With SevenNet-l3i5 (machine-learned potential), we obtain for HfZr₂Co (Cmc2₁, No. 36) an isotropic aggregate V_S of 1.535 km s⁻¹ and a Debye characteristic temperature from elastic data of 191.6 K.
Calculations on B2TeSeS2 (P-1) with vdW-DF3-opt2 (remark: doubtful: it includes the strain energy of another functional's geometry) yield an enthalpy of formation of -0.1 eV per atom.
With r²SCAN, we obtain for MgIn2SeSTe2 (P1) an enthalpy of formation of -0.8 eV per atom.
Calculations on the (11-20) surface of TaTi2O6 (P-31m) (9.9 Å film) with GGA-PBEsol yield a DOS within ~0.2 eV of E_F of 0.355 states/eV per atom, a spin polarisation in the vicinity of the Fermi level of 53.91 % and a largest local spin magnetic moment μ_spin of 0.517 μB.